Crystal	Space group	Method	K0 [GPa]
intermetallic Ba₅Zn₃	No. 140	PBEsol	16
Rb₂CoWTe₂O₁₂	No. 12	r²SCAN+U	128
Rb₂BeSiO₄	No. 186	r²SCAN	99
intermetallic Ca₄MgPt₃	No. 140	r²SCAN	64
intermetallic YAu₂	No. 139	r²SCAN	108
NaAg₂Mg₂Ga₃S₈	No. 3	r²SCAN	59
CsNaBa₂Hg₂Se₂S₂F₂	No. 12	r²SCAN+rVV10	38
barium bismuth oxide (Ba₄Bi₆O₁₉)	No. 197	r²SCAN	65